GaMg2SbN4 (#31) by r²SCAN → density 4.79 g/cm³, energy above competing phases 0 meV/atom, cohesive energy 4.06 eV/atom
Ag3Mn2 (#83) by r²SCAN → volume 17 Å³/atom
Ba15CrP48 (P1) by HSE → computed band gap 1.2 eV
Tm8Pb15GeSb8O48 (#1) by r2SCANh (remark: 4f moments left out) → net magnetic moment 0.0 μB/atom
MnSnB2O6 (#148), (0001) face by r2SCAN+U → surface energy 1.1 J/m2
O3-type potassium chromite by HSE → computed least direct gap 4.92 eV
Sc3BiTe2 (#71) by r2SCAN+rVV10 → density 6.45 g/cm³, energy above competing phases 49 meV/atom, cohesive energy 4.52 eV/atom, states at Fermi level 0.62 per eV per atom
AlFe8Ta3 (#156), neutral point defect V_Fe, Fe-rich chemical potentials by r²SCAN → formation energy 1.7 eV
GaGeO3 (#162) by r²SCAN → volume 12 Å³/atom
FeMo5Ta6 (#71), (0 0 1) face by RPBE → adsorption energy of H by RPBE -0.80 eV
AlInZnS4 (#11), (0 0 1) face by r2SCAN+rVV10 → surface energy 0.1 J/m2
BeCdS2 (#33) by evGW0 from r2SCAN → least direct gap by evGW0 4.19 eV
GaZnAsS (#160) by r²SCAN → net magnetic moment 0.0 μB/atom
strontium yttrate (#62) by r²SCAN → density 5.35 g/cm³, energy above competing phases -11 meV/atom, cohesive energy 6.68 eV/atom; vs lab value: density 5.28 g/cm³ (polycrystal, 298 K, 98.8% dense, geometric measurement)
Zr2GeN (#194) by r²SCAN → bulk modulus 166 GPa
ZrO2 (P42/nmc), interstitial Co by r2SCAN, against HSE06's band edges → defect's donor level, below the conduction-band bottom 0.80 eV, defect's acceptor level, above the valence-band top 5.17 eV, defect's deepest level, from the nearer band edge 2.62 eV